Simulation summary

Compound & System & Method & new Si-O bond length in the product [Å] \\
\hline
(101) surface of α-cristobalite SiO$_{2}$ with 4.9 Q³ silanols per nm² & reaction O-H* + Si(OMe)4 + H2O → O-Si(OMe)3* + MeOH + H2O (first ligand exchange), simulation cell of area 1.63 nm² & r2SCAN+rVV10 & 1.62 \\